Compound	Space group	Functional	Remark	Lowest optical phonon frequency at Γ (imaginary shown as negative) [1/cm]
Sr2GeReO6	P-3m1	GGA-PBEsol	not the ground state	-83.79
LaCeAl2Sn2	P-6m2	PET-OMat-S (machine-learned potential)	-	-33.69